CuZr2N3 [R-3m]; DFT-r2SCAN; enthalpy of formation: -1.37 eV per atom
triclinic Ge$_{2}$Po$_{3}$O$_{10}$ [P$\bar{1}$]; DFT-HSE06; ε$_{inf}$: 4.91; lowest zone-centre optical mode frequency: -56 cm^-1; highest phonon frequency at Γ with the non-analytical term correction: 860 cm^-1
monoclinic Dy$_{3}$MgThS$_{7}$ [Cm]; DFT-PBEsol (remark: 4f levels left out); computed electronic band gap: 0.00 eV
hexagonal Hf$_{4}$InSnC$_{2}$ [P$\bar{6}$m2]; DFT-r2SCAN; phonon-limited resistivity along the most conductive direction at room temperature: 14.91 uOhm cm; ratio of the largest to the smallest principal resistivity: 2.72; ρ$_{ph}$(77 K) from Ziman's formula with r2SCAN: 2.99 uOhm cm; phonon-limited (1/ρ)(dρ/dT) at room temperature from r2SCAN: 0.383 % per K; r2SCAN Drude scattering time τ at room temperature: 14.6 fs; Drude plasma frequency calculated with r2SCAN: 4.21 eV